crystal; symmetry; case; method; result
Mg3S4Zn; No. 166; (11-20) surface, 9.1 Å film; PBEsol; surface energy γ 0.9 J m⁻²
GeO4Sn; No. 65; -; PBEsol; "cell parameter a 6.456 Å; cell length b 6.560 Å; c-axis lattice parameter 3.054 Å; mass density 6.557 g/cm^3; average nearest-neighbor distance 1.932 Å; min. internuclear distance 1.891 Å"